DFT results

## As substituted for Si at the (211) twin boundary of C11b-type WSi₂, solute replacing Si at 1.2 Å from the GB plane, coverage of 1 atom per 0.85 nm²
r2SCAN results
remark: not checked against measurements
E_seg vs. substitutional solute in bulk WSi₂ (E_seg < 0: segregation favored): -0.55 eV

## the reaction RuF* → Ru* + F* on Ru(0001) precovered with 5.9 I per nm², 1.02 nm² cell
harmonic transition-state theory on RPBE//rev-vdW-DF2 results
remark: the barrier may be too high, as the path starts above the reactants' lowest state
decadic logarithm of the forward rate coefficient in s⁻¹ at 200 °C: 7.9
decadic logarithm of the forward rate coefficient in s⁻¹ at 300 °C: 8.8
decadic logarithm of the forward rate coefficient in s⁻¹ at 400 °C: 9.4
log10 of the reverse rate coefficient in s⁻¹ per surface site at 300 °C, for unit coverages of the reacting species: 8.2

## the aqueous reaction H2O + SiCl(OSiH3)3 → HCl + Si(OH)(OSiH3)3, undissociated molecules at 1 mol/L in pure water, no explicit solvent
PBE0-D3(BJ)/SMD//B3LYP-D4 results
remark: checked against only a few measurements
free energy of reaction ΔGr (T = 25 °C): -4.8 kJ mol⁻¹

## bare W(110), reaction Ru(EtCp)2 → C14H17Ru* + H* (by C-H scission; Ru(EtCp)2 = bis(ethylcyclopentadienyl)ruthenium) at a full inhibitor layer of butanethiol (bound by BuSH → C4H9* + S* + ½ H2; 2.7 per nm²), less one molecule per cell,, 1.48 nm² cell, gas at 10 Pa
transition-state theory on rev-vdW-DF2//r²SCAN+rVV10 results
remark: not checked against measurements; with estimated vibrations
Arrhenius activation energy at 250 °C, relative to the adsorbed state: 1.02 eV
common logarithm of the forward reaction rate coefficient (per second, from the adsorbed state) at 250 °C: 3.2
log10 of the reactive uptake coefficient at 250 °C: -0.1

## melt-quenched amorphous InGaZnO₄ (quench rate 270 K/ps), O atom (bonded to 1 Ga and 3 Zn; 2.56 Å from the defect) at an O vacancy (charge +2; the missing O was bonded to 1 In, 1 Ga and 1 Zn; nearest metals Zn at 1.7 Å, In at 2.1 Å, Ga at 2.9 Å, Zn at 3.2 Å and Zn at 3.5 Å)
HSE06 on r²SCAN geometries results
remark: such values missed their lab check; a learned potential made the glass; includes a lasting rearrangement of the glass
¹⁷O QCC (C_Q): 1.46 MHz

## the gas-phase dissociative ionization e⁻ + NO2 → NO⁺ + O + 2 e⁻
PBE0-D3(BJ)//ωB97X-D3(BJ) results
remark: not checked against measurements
thermodynamic threshold energy at 0 K: 12.94 eV

## cubic ordered Mg₀.₅Cd₀.₅Ag in Fm3̄m, #225, Fuchs–Sondheimer p = 0, no grain-boundary scattering, averaged over orientations
r²SCAN + SOC + a Boltzmann size-effect model results
remark: not checked against measurements; its bulk resistivity comes from a calculation that missed its lab check
electrical resistivity as a 5 nm thin film at 295 K: 12.8 μΩ-cm
electrical resistivity as a 10 nm thin film at 295 K: 8.93 μΩ-cm
electrical resistivity as a 20 nm thin film at 295 K: 6.74 μΩ-cm
electrical resistivity as a 50 nm thin film at 295 K: 5.34 μΩ-cm

## the aqueous cleavage of the Ti-N bond of Ti(OH)3-NHTi(OH)3 (a cluster model of the oxidised surface of a nitride of Ti) by HO2⁻ (keeping its O-O bond), 3 further explicit waters, etchant at 1 mol/L, a path on which the metal first binds the new group
PBE0-D3(BJ)/SMD//B3LYP-D4 results
remark: this method missed its lab check; includes the metal's uptake of water; the metal may hold too few waters; forms with a further bridge, which can be much lower, were left out
G(reactant complex) − G(separated reactants) at 25 °C: -64.0 kJ mol⁻¹
first transition-state free energy referenced to the reactants at infinite separation (titanium–oxygen bond formation, 25 °C): -34.8 kJ mol⁻¹
free-energy difference at 25 °C (first intermediate, with the bond intact and a non-water entering group attached to the metal, minus separated reactants): -49.6 kJ mol⁻¹
ΔG(TS2, 2 H transfers) vs. separated reactants at 25 °C: -40.3 kJ mol⁻¹
G_rel of intermediate 2 after coordination of a new non-water ligand to the metal and before bond cleavage (25 °C, reference: separated reactants): -59.3 kJ mol⁻¹
free energy of the third transition state (Ti-N bond breaking) with respect to the isolated reactants at 25 °C: -61.3 kJ mol⁻¹

## bare NiSi(010), in the setting Pnma, whose b is the shortest axis, Cl atom (bonded to Si) of intact adsorbed SiHCl3, coverage 0.89 per nm²
r²SCAN ΔSCF on r²SCAN+rVV10 geometries results
remark: its lab check passed, but had no case like this; the thin slab distorts; the surface is metastable, as it has a lower form; at best metastable, as a reacted form is lower
chlorine 2p3/2 electron binding energy below the Fermi level after calibration against a single experimental peak: 199.22 eV

## amorphous SiO₂ with a surface OH density of 4.1 nm⁻², etch step (*O)SiF3 + H2O(g) + H2O(g) → *OH + H2O(g) + SiF3(OH)(g) (H2O breaking the last Si-O back bond, with a second H2O as the proton's relay; once the site has reacted with 2 HF), reacting Si initially has nearest neighbors F at 1.56, 1.57 and 1.57 Å and O at 1.60 Å and loses its bond to the one at 1.60 Å, 1.45 nm² cell
transition-state theory on rev-vdW-DF2//r²SCAN+rVV10 results
remark: r2SCAN+rVV10 missed its lab check on barriers; one patch of a glass that a learned potential made; one site of one small amorphous model; the products lie above the transition state; the surface is metastable, as it has a lower form
log base 10 of the per-second reaction rate constant of the adsorbed species at 25 °C: 3.5
log base 10 of the per-second reaction rate constant of the adsorbed species at 250 °C: 8.1
log base 10 of the per-second reaction rate constant of the adsorbed species at 600 °C: 10.6

## amorphous In-Ga-Zn oxide (In:Ga:Zn = 4:2:3), In atom (neighbours O at 2.05, 2.06, 2.16, 2.25, 2.37 and 2.51 Å; nearest metal Zn at 3.24 Å; 2.63 Å from the defect) at interstitial H (charge +1; as a hydroxyl; nearest metals Ga at 2.5 Å, In at 2.5 Å, In at 2.6 Å, Ga at 2.7 Å and In at 2.8 Å)
HSE06 ΔSCF on r²SCAN geometries results
remark: not checked against measurements; a learned potential made the glass; without the cell's charged background, about 0.2 eV higher per unit of positive charge
indium 3d core-level binding energy minus its mean value in the film without defects: 0.34 eV

## gas-phase CH₄ activation by Ru(CO)₄ through oxidative addition to yield RuH(CH₃)(CO)₄
ωB97X-D3(BJ) results
C–H distance in the product (broken bond): 2.63 Å
Mayer bond index for the cleaved C-H bond in the product: 0.00
length of the newly formed Ru–C bond in the product: 2.18 Å
Mayer bond order of the product's new ruthenium–carbon bond: 0.82
length of the newly formed Ru–H bond in the product: 1.63 Å
Mayer bond order of the product's new ruthenium–hydrogen bond: 0.82